* Cl2 Lu2 Si1 in R-3m, No. 166: r2SCAN+rVV10 magnetic moment 0.00 μB per atom